* alpha-quartz SiO2 in P3221, C on Si's site, charge 0, C2 symmetry: RPBE at r²SCAN's lattice average C–O bond length over 4 bonds to the defect C 1.405 Å
* hexagonal lanthanum(III) oxide, oxygen divacancy (V_O–V_O), charge +1, spin 1/2, on the O site with 6 La at a mean 2.73 Å and the O site with 4 La at a mean 2.39 Å, about Cs symmetry, nucleus: La with 6 O at 2.35 to 2.62 Å, 4.02 Å from the atom with the most spin: r²SCAN on HSE06 geometries atomic spin population (Voronoi partitioning) 0.142 electrons
* •C≡Si3 center with H added close to the SiO2/4H-SiC{0001} interface of model 2, 4H-SiC(000-1) C-face/SiO2, interface no. 2, 1.0 Å on the semiconductor side: HISS (remark: one site in one model; a lower structure may be missing; the same calculation in HSE06 missed its lab check) Eb(H) at constant q = 0 (vs. free H atom, Eb > 0 means bound) 4.40 eV, binding energy of H relative to the gas-phase atom (Fermi energy at the valence-band maximum of 4H-SiC, positive if favourable) 4.40 eV, H binding energy Eb (free-atom reference, positive if bound, EF at 4H-SiC midgap) 4.40 eV, energy gain on capture of a neutral H atom from vacuum (Fermi level at the 4H-SiC conduction-band minimum, positive if exothermic) 2.72 eV
* CCHCCHCHO adsorbed on the Ru (0001) facet: rev-vdW-DF2 (remark: this method missed its lab check) formation energy E_f with respect to gaseous CH4, H2O and H2 4.55 eV
* zinc-blende gallium(III) antimonide, yttrium dopant on a gallium site (Y_Ga): HSE dNN(Y–Sb) at q = 0 2.92 Å, yttrium displacement from the lattice site in the 0 charge state 2.26 Å
* amorphous InGaZnO4 (cooled at 270 K/ps), Ga atom (bonded to 4 O; 3.17 Å from the defect) at interstitial H (charge -1; as a hydroxyl; nearest metals Ga at 2.4 Å, In at 2.5 Å, Zn at 2.6 Å, In at 2.7 Å and Zn at 2.7 Å): r²SCAN (remark: not checked against measurements; a learned potential made the glass; it may ionize in a larger cell; metals trap two of the electrons, and in HSE06 such forms are almost never as stable as charge +1; includes a lasting rearrangement of the glass; without the cell's charged background, about 0.2 eV higher per unit of positive charge; with the core hole its sign may differ) Ga 1s binding energy shift without final-state effects, relative to the Ga average in the defect-free film 0.27 eV, ΔEB(Ga 1s, initial state) with respect to the same site in the defect-free cell 0.18 eV
* bare C54-TiSi2(001), inhibitor layer of acetic acid (bound by AcOH → C2H3O2* + H*), 1.57 nm² cell, 0.6 molecules per nm²: r²SCAN+rVV10 (remark: the slab has a lower form) surface work function 3.81 eV
* Mg + Ta system (two neutral atoms in free space), lowest-energy electronic solution found, vs. two non-interacting atoms: scalar-relativistic Hartree-Fock (remark: not checked against measurements; lacks spin-orbit coupling, which matters here) E_int at R = 0.9 Å 165.2 eV, E_int at R = 1 Å 110.5 eV, E_int at R = 1.1 Å 73.63 eV, E_int at R = 1.2 Å 49.45 eV, E_int at R = 1.3 Å 33.74 eV, E_int at R = 1.4 Å 23.56 eV
* LiNbO3 in R3c, LiNbO3-type structure, in compression along [10-10], other stresses relaxed: r²SCAN (remark: past the peak, where the crystal may have given way; past the first instability in r2SCAN) energy increase ΔE over the unstrained state at 22.5% compressive strain 425.3 meV atom⁻¹
* HCl/hydroxylated m-ZrO2(001), bridging OH density 7.5 nm⁻², undissociated, 0.93 molecules/nm²: r²SCAN+rVV10 (remark: not checked against measurements; at best metastable, as a reacted form is lower in r2SCAN+rVV10) adsorbate binding energy Eb (more negative = stronger binding) -0.42 eV
* amorphous In-Ga-Zn oxide (In:Ga:Zn = 10:1:1), In atom (bonded to 6 O at 2.11 to 2.30 Å) (the lower in coupling of 2 such), defect-free, quenched sample 3: HSE06 on r²SCAN geometries (remark: such values missed their lab check, which had only other elements; a learned potential made the glass) QCC C_Q for In-115 118 MHz
* gallium zinc oxide (amorphous, 1 Ga per 2 Zn), Zn atom (bonded to 4 O at 1.92 to 2.05 Å) (the lower in coupling of 2 such), defect-free quenched configuration #2: r²SCAN with semicore states (remark: such values missed their lab check; a learned potential made the glass) C_Q(⁶⁷Zn) -21.1 MHz
* F on O's site in amorphous Ga2O3, at an O site originally bonded to Ga at 1.82 Å, Ga at 1.87 Å, Ga at 2.16 Å: HISS (remark: a learned potential made the glass; not checked against measurements; one site in one model) incorporation energy of ½F2 into the O vacancy (initial charge 0, final charge +1, Fermi energy at the CBM, negative if exothermic) -3.74 eV, incorporation energy of ½F2 into the O vacancy (initial charge +2, final charge +1, Fermi energy at the CBM, negative if exothermic) -5.72 eV
* gas-phase atomization of WS to W + S: CCSD(T)//ωB97X-D3(BJ) (remark: not checked against measurements; some of this molecule's thresholds have a large triples correction; includes a large, rough spin-orbit shift; a ground state's spin is unsure) energy required to break the bond at T = 0 K 5.15 eV
* H_O in a-GaZnO (Ga:Zn = 5:1), averaged over sites: HISS (remark: a learned potential made the glass; not checked against measurements) trap depth Ec − Et (+/−) 0.22 eV, energy separation EC − ET for the +1/-1 transition, each charge state having made any downhill hop 0.14 eV
* WSi2 in I4/mmm, free-standing 0.68 nm thick (110) film, 3 atomic layers, with 5.6 O atoms/nm² adsorbed in an ordered layer on the top face: RPBE on rescaled r²SCAN geometries electronic density of states D(EF) per atom of the conducting material 0.722 states/(eV atom)